{"compound": "NbP", "space_group": "Cmcm", "method": "r2SCAN+SOC", "energy of formation [eV per atom]": -0.8}
{"compound": "KSrP", "space_group": "R-3m", "method": "MS2", "remark": "doubtful: it includes the strain energy of another functional's geometry", "energy of formation [eV per atom]": -0.7}
{"compound": "ScHfAg4", "space_group": "P4/mmm", "method": "DFT (PBEsol)", "energy of formation [eV per atom]": -0.2}
{"compound": "Nb3VFe4Sb4", "space_group": "P-43m", "method": "r2SCAN meta-GGA", "energy of formation [eV per atom]": -0.2}
{"compound": "CdZn4S3Te2", "space_group": "Imm2", "method": "DFT (PBEsol)", "energy of formation [eV per atom]": -0.6}
{"compound": "CaLaRu2Sn2", "space_group": "P4mm", "method": "DFT-LDA", "energy of formation [eV per atom]": -0.5}
{"compound": "Hf2SnS2Se4", "space_group": "P3m1", "method": "rVV10", "energy of formation [eV per atom]": -1.0}
{"compound": "Ca4TaNbN6", "space_group": "C2", "method": "HSE06 hybrid DFT", "remark": "doubtful: it includes the strain energy of another functional's geometry", "energy of formation [eV per atom]": -1.3}